Computed values

PbGeO2S2 (Cmmm) by DFT (PBE) => density of states within about 0.2 eV of the Fermi level 0.539 states/eV per atom
HfZrC2 (P4/mmm) by DFT (PBE) => density of states within about 0.2 eV of the Fermi level 0.137 states/eV per atom